Crystal & Space group & Case & Theory & Remark & Result \\
\hline
missing oxygen atom near the interface of o-Hf$_{0.5}$Zr$_{0.5}$O$_2$(100) on a-Al$_2$O$_3$ & - & 2.9 Å deep in the a-Al$_2$O$_3$ layer measured from interface 2, bonded to 3 Al & HSE06 & one site in one model; one charge is only metastable; the glass itself may hold the carrier; a lower structure may be missing; this method missed its lab check; includes rebonding & Franck–Condon level for the +1 → +2 charge change, measured up from the VBM of orthorhombic Hf$_{0.5}$Zr$_{0.5}$O$_2$ 3.26 eV; E$_{rel}$ (q: +1 → +2, after the vertical transition) 2.36 eV; ΔQ (+2/+1) 10.5 amu^½ Å \\
Ar at the Σ17 (530)[001] symmetric tilt grain boundary in bcc Mo & - & substituting on the most open Mo site, one solute atom per 0.87 nm² & r2SCAN & this method missed its lab check & segregation energy ΔE$_{seg}$ from a bulk Mo substitutional site (negative if bound) -2.09 eV \\
aqueous Si-Ge scission with HF as the etching species (Si(GeH$_3$)(SiH$_3$)(OH)-GeH$_3$ cluster for SiGe) & - & extra explicit waters: 3, etchant: 1 M, mechanism: associative & LC-ωPBE-D3(BJ)/SMD//B3LYP-D4 & this method missed its lab check; ωB97M-V's barriers for Ge and SiGe are far above those from measured etch rates & ΔG‡ at 25 °C (maximum rise in G from the reactants or any prior minimum) 92.5 kJ mol⁻¹; log10 of the reaction rate per bond in 1/s from the Eyring equation at 25 °C with 1 M etchant -3.4 \\
InAlP2 (P-4m2) with Be on 3.12% of the Al sites (3.4×10²⁰ cm⁻³) & - & ordered alloy, periodic array of neutral dopants, at the undoped r2SCAN lattice, no spin-orbit coupling & r2SCAN & not checked against measurements & E$_V$ − E$_F$ 0.149 eV; ε$_c$ − ε$_F$ 2.054 eV \\
decomposition of WOCl$_4$* to WCl$_4$* + O* over silicon-terminated tetragonal WSi$_2$(112) with preadsorbed chlorine (6.4 atoms/nm²) & - & A = 1.24 nm² & r²SCAN+rVV10//rev-vdW-DF2 & the same calculation in rev-vdW-DF2 missed its lab check on clean surfaces' barriers; the layer has a lower arrangement that the search missed; the saddle has no imaginary mode on a rigid slab; the surface itself rearranges; the layer rearranges into a higher form than its reference, and a lower one may exist; may include a further rebuilding of the surface; DFT didn't follow the whole path; the saddle is mainly another motion than the bond's breaking & apparent activation barrier, referenced to the gas-phase reactant 0.83 eV \\
4H-SiC & P63mc & F on C's site next to a vacancy of C, on the hexagonal site of C and the quasi-cubic site of C, net spin 1 μB at charge +2 and 0 μB at charge +1, in a metastable form at charge +2 & r2SCAN & it has rearranged away from the named sites & ΔQ (+2/+1) 1.92 amu^½ Å; maximum atomic displacement between charge states +2 and +1 0.22 Å \\
the product complex of the gas-phase ligand exchange YCl3 + Al(N(CH3)2)3 → Y(N(CH3)2)Cl2 + Al(N(CH3)2)2Cl & - & singlet & ωB97X-D3(BJ) & - & S − ΣS(free reactants) at 298 K, 1 bar -184.6 J/(mol K); r_Y–N (extra reactant–reactant bond) 2.30 Å; Y–N Mayer BO (additional inter-reactant bond) 0.52; Hirshfeld charge of the first reactant fragment -0.20 e \\
single silver adatom on aluminum (111) subjected to 1.5% in-plane biaxial compression & - & - & transition-state theory on PBEsol with r²SCAN+rVV10's prefactor & not checked against measurements; only a scale, as the barrier is under 3 kT & single-path hopping rate in the most favorable direction at 25 °C 1.3e+11 s⁻¹; single-path hopping rate in the most favorable direction at 100 °C 2.1e+11 s⁻¹; single-path hopping rate in the most favorable direction at 250 °C 3.6e+11 s⁻¹; single-path hopping rate in the most favorable direction at 400 °C 4.8e+11 s⁻¹ \\
gas-phase reaction TiF$_4$ + CH$_3$SH → Ti(CH$_3$S)F$_3$ + HF & - & - & r²SCAN-D4//ωB97X-D3(BJ) & the same calculation in ωB97M-V missed its lab check on activation energies; the saddle lies below the separated products & activation enthalpy at 298 K relative to the separated reactants on the singlet surface 55.3 kJ mol⁻¹ \\
reaction Ni(CH3N(CH3)CH2C(CH3)O)(dmap)* → Ni(dmap)* + CH3N(CH3)CH2C(CH3)O* on Al-terminated NiAl(100) & - & dmap: 1-dimethylamino-2-propoxide & harmonic transition-state theory on optB88-vdW//rev-vdW-DF2 & the same calculation in rev-vdW-DF2 missed its lab check on barriers; an earlier saddle may be higher & log10 of the backward rate constant in site⁻¹ s⁻¹ at 300 °C and unit coverages -2.3 \\
isolated La atom dissolved in bond-switching-generated amorphous SiO$_2$ of standard density & - & charge state q = +1, electron chemical potential at midgap, average over the cells' most stable sites & r2SCAN & not checked against measurements; the glass is a bond-switching model & formation energy in the La-rich limit (bulk La reference) -1.46 eV; incorporation energy relative to an isolated La atom -5.39 eV \\
uncovered W(100) substrate & - & one impact of a neutral 25 eV He atom, perpendicular impact, aimed 1.63 Å laterally from a surface W atom at the very top and 1.06 Å from a deeper W atom 1.5 Å beneath the top, 0 K slab & r²SCAN+rVV10 on r²SCAN geometries & not checked against measurements; a longer run might end differently; the slab is thin for this impact; one trajectory, not a mean & ΔE$_{lasting}$ = E(relaxed slab with He) + E(whatever left it, at rest) − E(untouched slab) − E(free He) 5.86 eV \\
gaseous SePh2 & - & name: diphenylselenium & G0W0@ωB97X-D3(BJ)//ωB97X-D3(BJ) & not checked against measurements & IE of occupied level 18, numbered from the top with degenerate levels merged 21.4 eV; IE of occupied level 19, numbered from the top with degenerate levels merged 23.6 eV; IE of occupied level 20, numbered from the top with degenerate levels merged 24.2 eV; IE of occupied level 21, numbered from the top with degenerate levels merged 26.4 eV \\
free-standing HfO$_2$ slab (parent phase: polar orthorhombic Pca21, orientation: (100), cation layers: 6) & - & polar axis: c, surface substitution: O by NH, 2 per face, cell area: 25 Å² & HSE06 on r²SCAN+rVV10 geometries & not checked against measurements; the bare film is only metastable; sensitive to the arrangement of H & ionization energy shift with respect to the bare film (referenced to the bulk band edge, average of both faces) -2.23 eV \\
gas-phase protolysis Pt(CH3)3Cp + CH3CH2OH → Pt(CH3CH2O)(CH3)2Cp + CH4 & - & - & ωB97X-D3(BJ) & - & entropy of activation at 298 K and 1 bar (singlet pathway, from separated reactants) -176.2 J/(mol K); ZPE correction to the singlet barrier height measured from the isolated reactants -10.5 kJ mol⁻¹ \\
zinc-blende SiGe & - & $\mathrm{Mn_{Si}}$ center, an ordered alloy, charge -1, spin 2, about Cs symmetry, nucleus: Si with 4 Ge at 2.36 to 2.41 Å, 3.99 Å from the atom with the most spin, mean of 2 alike & PBEsol on HSE06 geometries & may be spin-contaminated & net unpaired spin inside the atomic Voronoi polyhedron 0.020 electrons \\
rutile titania & P4$_2$/mnm & $\mathrm{Zn_{Ti}}$ center & r2SCAN & - & r$_{min}$(Zn–O), charge state q = 0 1.97 Å; displacement of Zn from the lattice site in charge state 0 0.19 Å \\
reaction of Ir(EtCp)(CO)2 with CH$_3$ in the gas phase to form Ir(cyclo[C(CHCH$_3$)CHCHCHCH])(CO)$_2$ + CH$_4$ & - & - & transition-state theory with Eckart tunneling on PBE0-D3(BJ)//ωB97X-D3(BJ) & not checked against measurements & log10(k$_∞$/cm³ molecule⁻¹ s⁻¹) at 100 °C -15.9; log10(k$_∞$/cm³ molecule⁻¹ s⁻¹) at 200 °C -15.5; log10(k$_∞$/cm³ molecule⁻¹ s⁻¹) at 300 °C -15.1; log10(k$_∞$/cm³ molecule⁻¹ s⁻¹) at 400 °C -14.7 \\
amorphous In-Zn oxide (In:Zn = 2:1) & - & In atom (bonded to 6 O; 2.69 Å from the defect) at interstitial H (charge -1; as a hydroxyl; nearest metals In at 2.4 Å, In at 2.7 Å, In at 2.7 Å, In at 2.8 Å and Zn at 2.8 Å) & LAK on r²SCAN geometries & such values missed their lab check, which had only other elements; a learned potential made the glass; the structure isn't a minimum in HSE06; it may ionize in a larger cell; metals trap two of the electrons, and in HSE06 such forms are almost never as stable as charge +1 & nuclear quadrupole interaction constant C_Q(¹¹⁵In) -196 MHz \\
amorphous-phase La$_2$Si$_2$O$_7$ & - & one He atom, at one cell's bottleneck, in a ring of 3 La, 2 Si and 5 O atoms, centred 1.85 Å from the nearest atom of the undisturbed glass, closest contact He to O 2.20 Å & rev-vdW-DF2 on r²SCAN+rVV10 geometries & not checked against measurements; a learned potential made the glass & permeation barrier (highest point on the lowest-barrier path through the glass, relative to the free gas) 0.64 eV; diffusion energy barrier ΔE$_{diff}$ (top of the easiest pathway through the glass, with the lowest-energy site as zero) 0.59 eV \\
Co diffusion along the Σ13 (510)[001] symmetric tilt grain boundary in fcc Cu & - & - & r2SCAN & this method missed its lab check & Q along [001] (formation + migration) 0.67 eV; Q along [1$\bar{5}$0] (formation + migration) 1.77 eV; change in diffusion activation energy from bulk to boundary (direction of lowest activation energy) -1.32 eV; Q$_{gb}$,min − Q$_{bulk}$ + E$_{seg}$ -1.44 eV \\
α-cristobalite SiO$_2$(101) surface with 4.9 single silanol groups/nm² & - & reaction O-H* + Si(OEt)4 + H2O → O-Si(OEt)3* + EtOH + H2O (first ligand exchange), simulation cell of area 1.63 nm² & HSE06-D3(BJ)//r²SCAN+rVV10 with a ωB97M-V cluster correction & not checked against measurements & coadsorption energy of both molecules in the pre-reaction state, negative when bound -2.06 eV; final-state energy with the by-product desorbed, referenced to the isolated reactants -0.92 eV; ΔE (separated reactants → adsorbed products, before desorption) -2.00 eV; combined desorption energy of both gaseous products 1.08 eV \\
Nb$_4$N$_3$ & I4/mmm & vacancy-mediated migration of Pd, on the Nb sublattice, in a pair with one Nb vacancy & RPBE on r²SCAN geometries & not checked against measurements & impurity–vacancy binding energy (positive if attractive) 0.40 eV \\
bare Ge(100) with asymmetric dimers in a p(2×2) arrangement & - & reaction SiH2Cl2 → SiH2Cl* + Cl* (dissociative adsorption), surface supercell of 1.28 nm² & transition-state theory on HSE06-D3(BJ)//r²SCAN+rVV10 & r2SCAN+rVV10 missed its lab check on barriers; a barrierless path may exist & log10 of the gas-surface reaction rate in s⁻¹ per free site at a reactant gas pressure of 1 Torr and 100 °C 4.7; log10 of the gas-surface reaction rate in s⁻¹ per free site at a reactant gas pressure of 1 Torr and 200 °C 3.8; log10 of the gas-surface reaction rate in s⁻¹ per free site at a reactant gas pressure of 1 Torr and 300 °C 3.3; log10 of the gas-surface reaction rate in s⁻¹ per free site at a reactant gas pressure of 1 Torr and 400 °C 3.0; log10 k$_{ads}$→TS (k in s⁻¹) at 100 °C 8.3; log10 k$_{ads}$→TS (k in s⁻¹) at 200 °C 8.9 \\